Computed values

- bare W(110), ordered monolayer of the phosphonic acid C18H39O3P (R-PO(OH)2 → RPO3* + H2, R = octadecyl), 4.04 molecules per nm², 2 per cell: rev-vdW-DF2 number of gauche torsions along the tails, N$_g$ 0 per cell, mean count of surface attachment bonds 3 per molecule, mean bond length between adsorbate O and surface W 2.07 Å
- bare monoclinic HfO2(-111), ordered monolayer of the phosphonic acid C18H39O3P (R-PO(OH)2 → RPO3H* + H*, R = octadecyl, H* on a surface anion), 2.29 molecules per nm², 1 per cell: rev-vdW-DF2 (remark: protons moved, so the layer isn't quite the equation's product) number of gauche torsions along the tails, N$_g$ 0 per cell, mean count of surface attachment bonds 3 per molecule, mean bond length between adsorbate O and surface Hf 2.16 Å
- adsorbate-free Cu$_2$O(111), ordered monolayer of the phosphonic acid C6H6F9O3P (R-PO(OH)2 → RPO3H* + H*, R = 1H,1H,2H,2H-perfluorohexyl, H* on a surface anion), 2.15 molecules/nm², 2 per cell: rev-vdW-DF2 (remark: a non-stoichiometric surface may be more stable; a proton has passed between the heads, so the equation gives their average form; includes a rearrangement of the surface) number of gauche torsions along the tails, N$_g$ 0 per cell, mean count of surface attachment bonds 2 per molecule, mean bond length between adsorbate O and surface Cu 1.95 Å
- bare rutile TiO2(110), ordered monolayer of the thiol C18H38S (R-SH → RS* + H*, R = octadecyl, H* on a surface anion), 5.23 molecules/nm², 2 per cell: rev-vdW-DF2 (remark: sensitive to the slab's thickness; not every molecule is bonded to the surface; protons moved, so the layer isn't quite the equation's product) number of gauche torsions along the tails, N$_g$ 0 per cell, mean count of surface attachment bonds 0.5 per molecule, molecule–substrate bond length d(S–Ti) 2.39 Å
- pristine Mo(110), ordered monolayer of the phosphonic acid C10H6F17O3P (R-PO(OH)2 → RPO3H* + ½ H2, R = 1H,1H,2H,2H-perfluorodecyl), 3.58 molecules/nm², 1 per cell: rev-vdW-DF2 number of gauche torsions along the tails, N$_g$ 0 per cell, mean count of surface attachment bonds 3 per molecule, mean bond length between adsorbate O and surface Mo 2.24 Å
- bare Cu(100), ordered monolayer of the phosphonic acid C4H11O3P (R-PO(OH)2 → RPO3* + H2, R = butyl), 3.94 molecules per nm², 1 per cell: rev-vdW-DF2 number of gauche torsions along the tails, N$_g$ 0 per cell, mean count of surface attachment bonds 4 per molecule, mean bond length between adsorbate O and surface Cu 1.97 Å
- pristine m-ZrO$_2$($\bar{1}$11), ordered monolayer of the phosphonic acid C8H19O3P (R-PO(OH)2 → RPO3H* + H*, R = octyl, H* on a surface anion), 4.51 molecules/nm², 2 per cell: rev-vdW-DF2 (remark: a proton has passed between the heads, so the equation gives their average form) number of gauche torsions along the tails, N$_g$ 0 per cell, mean count of surface attachment bonds 1.5 per molecule, mean bond length between adsorbate O and surface Zr 2.18 Å
- pristine Ru(0001), ordered monolayer of the phosphonic acid C4H11O3P (R-PO(OH)2 → RPO3* + H2, R = butyl), 3.17 molecules/nm², 1 per cell: rev-vdW-DF2 number of gauche torsions along the tails, N$_g$ 0 per cell, mean count of surface attachment bonds 3 per molecule, mean bond length between adsorbate O and surface Ru 2.05 Å
- α-Al$_2$O$_3$(0001) hydroxylated to 15.3 bridge-bonded OH per nm², ordered monolayer of the silanetriol C4H12O3Si (O-H* + R-Si(OH)3 → O-Si(OH)2R* + H2O, R = butyl), 3.41 molecules/nm², 2 per cell: rev-vdW-DF2 (remark: the silanes aren't cross-linked) number of gauche torsions along the tails, N$_g$ 0 per cell, mean count of surface attachment bonds 1 per molecule, mean bond length between adsorbate Si and surface O 1.67 Å
- pristine m-WO$_3$(001), ordered monolayer of the sulfonic acid C12H26O3S (R-SO3H → RSO3* + H*, R = dodecyl, H* on a surface anion), 3.69 molecules/nm², 2 per cell: rev-vdW-DF2 (remark: protons moved, so the layer isn't quite the equation's product) number of gauche torsions along the tails, N$_g$ 0 per cell, mean count of surface attachment bonds 1 per molecule, mean bond length between adsorbate O and surface W 2.25 Å
- pristine Au(111), ordered monolayer of the thiol C10H5F17S (R-SH → RS* + ½ H2, R = 1H,1H,2H,2H-perfluorodecyl), 2.29 molecules/nm², 1 per cell: rev-vdW-DF2 (remark: without the metal adatoms that real thiolates bind; without the herringbone reconstruction) number of gauche torsions along the tails, N$_g$ 0 per cell, mean count of surface attachment bonds 2 per molecule, mean bond length between adsorbate S and surface Au 2.47 Å
- Si(111) with a full monolayer of atomic H in atop positions, ordered monolayer of the alkene C14H28 (Si-H* + R-CH=CH2 → Si-CH2CH2R*, R = dodecyl), 3.13 molecules/nm², 2 per cell: rev-vdW-DF2 number of gauche torsions along the tails, N$_g$ 0 per cell, mean count of surface attachment bonds 1 per molecule, mean bond length between adsorbate C and surface Si 1.92 Å